First-principles data

MGGAC run on PdSeI₂ (#2) finished: calculated E_g^dir = 0.773 eV
vdW-DF-cx run on La₂Pt₆Zn, (0001) thin film, thickness ≈ 12 Å, indices referred to the ordered cell, Ir substituted for the outermost Pt finished: work function φ = 5.44 eV
r²SCAN+D4 run on CdHgZn₃Te₅ (#8), Hgᵢ× defect, 30-atom cell, μ_i = μ_i(pure element) finished: formation energy E_f = 1.79 eV
HSE06 run on MgHgZnS₃ (#156), In_Hg defect (site 2 of 2), sublattice concentration 1/8 (remark: doubtful: a missing or small moment may come from starting with too little spin, or none) finished: calculated largest energy gap near the Fermi level = 1.302 eV, calculated gap between the highest occupied and lowest unoccupied levels = 0.000 eV, total magnetization of the cell = 0.000 μ_B, largest atomic spin magnetic moment = 0.000 μ_B
PBEsol run on Ca₂PtAu (#38), Ni_Pt defect, sublattice concentration 1/6 finished: energy of substitution = 1.57 eV
PBEsol run on NbO₂I, ultrathin sheet finished: calculated largest energy gap near the Fermi level = 0.781 eV, calculated gap between the highest occupied and lowest unoccupied levels = 0.781 eV
vdW-DF-cx run on Os₃O₆BrCl₅ (#42) (remark: doubtful: it includes the strain energy of another functional's geometry) finished: ΔH_mix relative to OsO₂Cl₂ (I4/mmm) and OsO₂Br₂ (I4/mmm) = -0.009 meV atom⁻¹
r²SCAN+rVV10 run on La₃Pd₂Ni₇ (#12), Co_Pd defect, sublattice concentration 1/6 (remark: doubtful: it includes the strain energy of another functional's geometry) finished: energy of substitution = 1.21 eV
PET-OMAD-S (machine-learned potential) run on Zr8N8Te3Se (Imm2) finished: modulus of rigidity (Hill average) = 68.60 GPa, VRH-averaged elastic modulus E = 177.0 GPa, highest phonon frequency at q = 0 for the cell used in the calculation = 641.6 cm-1, ΔH_mix relative to Zr₂N₂Se (P63/mmc) and Zr₂N₂Te (P63/mmc) = 7.542 meV atom⁻¹, isotropic Poisson ratio (VRH) = 0.290, v_L (polycrystal) = 5.858 km s⁻¹
PBEsol run on HfAu₄Ga(100) surface (#65), 7.3 Å thick film finished: γ_surf = 1.16 J/m2
r²SCAN+D3(BJ) run on RbScHgBr6 (P312), (11-20) surface, 3.5 Å film finished: IP = 7.07 eV
HSE06 run on AgIn₂AsSe₂ (#119) finished: calculated E_g^dir = 0.572 eV
PBEsol run on ScOBr, Zr substituting for Sc in a sheet, 1 in 8 (remark: doubtful) finished: work function φ = 3.69 eV
HISS run on Cd₃Zn₂S₃Te₂(010) surface (#8), 6.3 Å thick film finished: calculated E_g^dir = 3.043 eV
mBEEF run on Sr₅Ca₂ (#12) finished: density of states within about 0.4 eV of the Fermi energy = 1.067 states/eV per atom
PBEsol run on TaFeGe(010) surface (#62), 3.8 Å thick film finished: γ_surf = 2.25 J/m2
HISS run on PtZn₃, (100) thin film, approximately 8 Å thick, with Pd on the outermost Pt sites (remark: doubtful) finished: density of states within about 0.2 eV of the Fermi energy = 0.220 states/eV per atom
r²SCAN run on YNb₂B₆(101̄0) surface (#191), 4.7 Å thick film finished: γ_surf = 3.85 J/m2
PET-OMat-S (machine-learned potential) run on Sc4TeSe (Cmcm) finished: V/N = 21.4 Å3/atom
HSE06 run on Pb₃Zn₂S₅(010) surface (#12), 6.1 Å thick film finished: nearest-neighbor distance averaged over all atoms = 2.419 angstrom, separation of the film's two opposite outermost atomic planes = 4.354 angstrom, shortest interatomic contact = 2.200 angstrom
r²SCAN run on CrPd₃Au (#15) (remark: not the ground state) finished: density of states within about 0.2 eV of the Fermi energy = 0.993 states/eV per atom, electron spin polarization in an energy window around E_F = 59.02 %, largest atomic spin magnetic moment = 3.631 μ_B
PET-OMat-S (machine-learned potential) run on LaPdSi2 (Cmcm) finished: modulus of rigidity (Hill average) = 49.80 GPa, VRH-averaged elastic modulus E = 128.2 GPa, highest phonon frequency at q = 0 for the cell used in the calculation = 350.9 cm-1, isotropic Poisson ratio (VRH) = 0.287, v_L (polycrystal) = 5.142 km s⁻¹, polycrystalline shear wave velocity = 2.809 km s⁻¹
PBEsol run on MnFe₂Ni₃(100) surface (#129), 3.5 Å thick film (remark: doubtful) finished: electron spin polarization in an energy window around E_F = -56.45 %
HSE06 run on Mg₂InN(112̄0) surface (#194), 8.0 Å thick film finished: calculated bandgap = 0.00 eV
PBEsol run on CaNi₂P₂O₈ (#148), V_O× defect (1-fold site), 52-atom cell, μ_i = μ_i(pure element) finished: formation energy E_f = 3.92 eV
HSE06 run on Ti₃FeRh₂(101) surface (#123), 8.4 Å thick film finished: density of states within about 0.2 eV of the Fermi energy = 0.423 states/eV per atom
LDA run on Ti5In2Sn (I4/mmm), neutral Sn vacancy, 40-atom cell finished: density of states within about 0.4 eV of the Fermi energy = 1.144 states/eV per atom
HSEsol run on D022 VAl3 (I4/mmm) finished: density of states within about 0.4 eV of the Fermi energy = 0.188 states/eV per atom
LDA run on ZrB2 (P-3m1), Ni substituting for Zr, 1 in 18 (remark: doubtful: it includes the strain energy of another functional's geometry) finished: energy of substitution = 4.95 eV
r²SCAN run on Hf₂ZrO(100) surface (#52), 8.3 Å thick film finished: work function φ = 3.49 eV
r²SCAN run on Pb₂RuBiO₆, (001) thin film, thickness ≈ 8 Å, indices referred to the ordered cell, Sr substituted for the outermost Pb finished: largest atomic spin magnetic moment = 1.945 μ_B
mBEEF run on CaNi₂Ga₂(100) surface (#129), 8.2 Å thick film finished: work function φ = 3.98 eV